Simulation summary

reaction in water in which H2O2 oxidizes the Si–H bond of SiH(SiH3)(OH)–H (a molecular model of silicon), 3 extra explicit H2O, [etchant] = 1 M, multistep oxidation pathway by ωB97M-V/SMD//B3LYP-D4 (remark: this method missed its lab check) → gas-phase electronic component of the free-energy barrier at 25 °C 33.8 kJ/mol, implicit solvation term in ΔG‡ (25 °C) 35.9 kJ/mol, ZPE contribution to ΔG‡ at 25 °C 0.3 kJ/mol, thermal correction to ΔH‡ at 25 °C (ZPE not included) -3.7 kJ/mol, −TΔS‡ at 25 °C 57.4 kJ/mol